Calculated properties

crystal & symmetry & system & theory & remark & result \\
\hline
indium monophosphide & F-43m & Fe_In substitutional defect at a 90° Shockley partial with P core, Burgers vector 1/6⟨112⟩, line along ⟨110⟩, glide plane (111), core structure: glide set, with the double-period reconstruction, one defect per 16.7 Å of line & r2SCAN meta-GGA & this method missed its lab check in Si; includes the potential of a charged line, which depends on the cell & defect–dislocation binding energy at E_F = E_V + 0.49 eV, positive for attraction 0.30 eV; defect–dislocation binding energy at E_F = E_V + 1.03 eV, positive for attraction 0.52 eV \\
carborundum & F-43m & Li interstitial at the Si-core 30° Shockley partial dislocation, Burgers vector 1/6⟨112⟩, line along ⟨110⟩, glide plane (111), core structure: glide set, with its core atoms paired along the line, one defect per 12.3 Å of line & HSE06 on r2SCAN geometries & the same calculation in r2SCAN missed its lab check in Si & defect–dislocation binding energy at E_F = E_V + 0.77 eV, positive for attraction 0.81 eV; defect–dislocation binding energy at E_F = E_V + 2.23 eV, positive for attraction 0.81 eV \\